First-principles data

[DFT (PBEsol)] monoclinic hafnia (P21/c), C_i defect, at the lowest point of the migration energy curve (remark: a rival form or path lies close; not checked against measurements): lowest principal value of the elastic dipole tensor for q = -2, E_F = E_VBM (positive = expansive) = 6.7 eV, intermediate principal double-force moment of the defect (elastic dipole, positive = expansive), charge -2, Fermi level at the top of the valence band = 13.6 eV, P_max(q = -2, E_F = E_VBM), largest eigenvalue of the elastic dipole tensor (positive = expansion) = 21.1 eV
[r2SCAN meta-GGA] β-silicon nitride, Sn_i defect, at the lowest point of the migration energy curve (remark: not checked against measurements): lowest principal value of the elastic dipole tensor for q = +2, E_F = E_VBM (positive = expansive) = -1.1 eV, intermediate principal double-force moment of the defect (elastic dipole, positive = expansive), charge +2, Fermi level at the top of the valence band = 17.7 eV, P_max(q = +2, E_F = E_VBM), largest eigenvalue of the elastic dipole tensor (positive = expansion) = 17.7 eV
[r2SCAN meta-GGA] monoclinic zirconium dioxide (P21/c), V_O defect, lowest formation energy configuration for each q (remark: not checked against measurements): P_min (q = 0), lowest principal value of the elastic dipole tensor P_ij (P > 0 for expansion) = -2.3 eV, P_2 (q = 0), elastic dipole tensor eigenvalue with P_1 ≤ P_2 ≤ P_3 (positive for expansion) = -0.2 eV, elastic dipole tensor, max. principal value (q = 0, > 0 for expansion) = 0.0 eV
[DD-r2SCAN] diamond cubic Si (Fd-3m), In on Si's site next to interstitial Li, in its lowest form at each charge: P_min (q = 0), lowest principal value of the elastic dipole tensor P_ij (P > 0 for expansion) = 9.6 eV, P_2 (q = 0), elastic dipole tensor eigenvalue with P_1 ≤ P_2 ≤ P_3 (positive for expansion) = 9.6 eV, elastic dipole tensor, max. principal value (q = 0, > 0 for expansion) = 12.0 eV